| compound | space group | case | theory | result |
|---|---|---|---|---|
| CaMg₆VO₈ | P4/mmm | at T = 600 K | r2SCAN+U | 100 × F_cubic/F_harmonic at classical thermal displacements 19; Γ_4ph as a percentage of Γ_total for heat-carrying phonons 14 |
| Na2CuAs | Cmcm | at 300 K | r2SCAN meta-GGA | 100 × F_cubic/F_harmonic at classical thermal displacements 25; Γ_4ph as a percentage of Γ_total for heat-carrying phonons 10; wave-like tunneling share of κL in percent 7 |